Computed values

PBEsol run on orthorhombic MgGeN2 in Pna21, +3% uniaxial strain along [010] finished: longest distance from Ge to its first shell of neighbours = 1.880 Å, mean transverse strain = -1.013 %
rev-vdW-DF2 run on monoclinic Sn3GeO4 in P21, #4, biaxially strained by -3% in the (010) plane finished: longest distance from Ge to its first shell of neighbours = 1.959 Å, strain normal to the (010) plane = 0.432 %
PBEsol run on monoclinic Ge2Bi2SeSTe3 in Cm, #8, at 8 GPa finished: longest distance from Ge to its first shell of neighbours = 2.960 Å, change in volume = -14.12 %
rev-vdW-DF2 run on monoclinic Ge4SSe3 in P21, #4, uniaxial strain ε = +1.2% along [010] finished: longest distance from Ge to its first shell of neighbours = 2.615 Å, mean transverse strain = -0.320 %
PBEsol run on SnGeO4 in P21/c, +1% biaxial strain in the (001) plane finished: longest distance from Ge to its first shell of neighbours = 1.976 Å, strain normal to the (001) plane = -0.721 %
PBEsol run on GeSi5C5Sn in Pm, +1% biaxial strain in the (001) plane finished: longest distance from Ge to its first shell of neighbours = 2.476 Å, strain normal to the (001) plane = -0.479 %
PBEsol run on monoclinic WMoGeSi3 in Cm, #8, uniaxial strain ε = +1.5% along [100] finished: longest distance from Ge to its first shell of neighbours = 2.689 Å, mean transverse strain = -0.253 %
PBE run on Sr6SiGeO2 in Pmma, +1.6% biaxial strain in the (001) plane finished: longest distance from Ge to its first shell of neighbours = 3.337 Å, strain normal to the (001) plane = -0.857 %
PBE run on orthorhombic nickel monogermanide finished: longest distance from Ge to its first shell of neighbours = 2.524 Å
PBE run on SnGeSi2O8 in Pm, at 5 GPa finished: longest distance from Ge to its first shell of neighbours = 1.921 Å, change in volume = -2.122 %
PBE run on orthorhombic SnGeN2 in Ima2, #46, biaxially strained by -0.5% in the (001) plane finished: longest distance from Ge to its first shell of neighbours = 1.919 Å, strain normal to the (001) plane = 0.204 %
PBE run on orthorhombic Sn3Ge5C2 in Imm2, #44, biaxially strained by -3% in the (001) plane finished: longest distance from Ge to its first shell of neighbours = 2.621 Å, strain normal to the (001) plane = 3.000 %